First-principles data

formula, space group, system, functional, remark, ω_max(Γ) [cm^-1]
TiSeTe, -, "nanosheet, at the lattice parameters of MoSeTe", PET-OMAD-S (machine-learned potential), without LO-TO splitting, 319
ordered InP0.5As0.5, P-4m2, +2% uniaxial strain parallel to [001], r2SCAN, without LO-TO splitting, 297